We ran HSE06+rVV10 on r2SCAN+rVV10 geometries on Rh single atom + 2 V_S2 (adjacent columns) in free-standing 1H-MoS<sub>2</sub> monolayer (remark: not checked against measurements; leaving the opening costs more) and found that its cross-layer diffusion barrier starting at the landing site is 1.44 eV.
We ran binary-encounter-Bethe (BEB) theory on Hartree-Fock orbitals with an ωB97M-V threshold on gaseous PtBr(CO)2 (name: bromodicarbonylplatinum) (remark: not checked against measurements; Hartree-Fock's electronic state may differ from DFT's) and found that its maximum total electron-impact ionization cross section is 14.0 Å² and its electron energy E<sub>max</sub> at peak ionization cross section is 80 eV.